DFT results

formula, space group, theory, states at the Fermi level [per eV per atom]
tetragonal Au1 Nb2 Ni2, P4/mbm, r²SCAN, 0.78
orthorhombic Nb1 Ni1 Si1, Pnma, r²SCAN, 0.61
tetragonal Bi8 Cu3 Y4, P-4m2, r²SCAN+rVV10, 0.31
La9Al3O2, P-3m1, r²SCAN, 0.66
orthorhombic Ca3 In1 Zn2, Cmmm, r²SCAN, 0.55
orthorhombic Mo1 Nb3 V2, Cmmm, r²SCAN, 0.88
tetragonal Ba2 Ca1 Mg3, P4/mmm, r²SCAN, 0.77
cubic Mg1 Tl2 Yb1, Fm-3m, r²SCAN, 0.29